{"formula": "one added water molecule (whole or as two hydroxyls) in amorphous Ga-Zn oxide (Ga:Zn = 2:1)", "case": "at a site beside a void where it rests at charge 0 as a whole molecule, with O bonded to Zn at 2.05 Å", "xc": "DD-PBE0", "remark": "a learned potential made the glass; not checked against measurements, and a related check on crystals missed; one site in one model", "energy of the hydroxyl pair with respect to the undissociated molecule [eV]": 0.22}
{"formula": "one H₂O added to a-Ga-Zn-O (Ga:Zn = 5:1), either as a molecule or as 2 OH", "case": "sites beside voids, averaged", "xc": "HSE06 (relaxed in HSE06)", "remark": "a learned potential made the glass; not checked against measurements, and a related check on crystals missed", "energy of the hydroxyl pair with respect to the undissociated molecule [eV]": -0.01}